DFT results

(2×1) Si(001) with H termination everywhere else, band of the wag of SiH2 bonded to C and Cl (one mode per cell) at the reacting site after the step SiH2Cl2(g) → SiH2Cl* + Cl* (at the two atoms of one dimer (bare Si and bare C)), cell area 2.4 nm² by r2SCAN+rVV10 (remark: the product may have lower forms) => ν̃_harm 892 cm^-1, harmonic frequency with H replaced by D 672 cm^-1